Calculated properties

1. TiBi$_2$, (101) film, thickness ≈ 9 Å, As substituted for the outermost Bi: r2SCAN work function 4.23 eV
2. Nb5Mo [P4/mmm], (110) surface, 6.9 Å film: r2SCAN+SOC work function 4.61 eV
3. MnAlSi [No. 129], (001) face, film thickness 22.8 Å: HSE06 (remark: doubtful) work function 4.53 eV
4. Mg$_2$NiCu [No. 225], (110) face, film thickness 4.3 Å: optPBE-vdW work function 3.65 eV
5. TaCo$_2$NiSi$_5$, (11-20) film, thickness: approx. 8 Å, indexing: ordered cell, substitution: Ru for outermost Co: PBEsol work function 4.83 eV
6. ScAgZn2 [F-43m], (110) surface, 4.5 Å film: HSE03 work function 3.98 eV
7. Mo$_2$Sb$_3$ [No. 12], (100) face, film thickness 17.8 Å: HSE06 work function 5.02 eV
8. Nb$_5$Al$_3$, (101) film, thickness: approx. 11 Å: SCAN+rVV10 work function 4.34 eV
9. BaCu$_2$Si [No. 59], (010) face, film thickness 13.1 Å: r2SCAN work function 3.02 eV
10. LaPdSb2, (100) film, about 9 Å thick, with Bi for the outermost Sb: rev-vdW-DF2 work function 3.80 eV
11. Pt$_2$Ni [No. 139], (100) face, film thickness 8.1 Å: r2SCAN work function 4.97 eV
12. HfTiNi$_2$ [No. 11], (010) face, film thickness 4.0 Å: HISS work function 4.18 eV
13. Ru$_3$GeSi$_2$ [No. 123], (110) face, film thickness 8.3 Å: r2SCAN+rVV10 work function 4.94 eV
14. Zr3N2 [R-3c], (0001) surface, 10.4 Å film: optB88-vdW work function 4.19 eV
15. Ba$_2$SrFeO$_6$ [No. 87], (100) face, film thickness 8.8 Å: PBEsol work function 4.59 eV
16. La3Ti2N6 [I4/mmm], (101) surface, 7.7 Å film: HSE06 work function 4.20 eV
17. CrIr5 [P-62m], (10-10) surface, 8.1 Å film: r2SCAN (remark: doubtful) work function 5.00 eV
18. Nb4GaSb2 [I4/mcm], (101) surface, 11.2 Å film: GAM work function 3.83 eV
19. Hf2Zr2S5Te3, As substituting for S (site 3 of 5) in a sheet, 1 in 15: HSE06 work function 5.67 eV
20. TiNb, (110) film, thickness ≈ 14 Å, Ta substituted for the outermost Nb: HSE06 work function 4.78 eV
21. Ca$_2$Cu$_4$SiGe [No. 164], (10$\bar{1}$0) face, film thickness 3.5 Å: r2SCAN (remark: doubtful) work function 3.39 eV
22. VGa3 [I4/mmm], (100) surface, 3.7 Å film: LDA work function 4.51 eV
23. TaNb$_9$ [No. 123], (101) face, film thickness 9.6 Å: HSE06 work function 3.52 eV
24. Mg2PtSn [P63/mmc], (0001) surface, 12.6 Å film: LDA work function 2.95 eV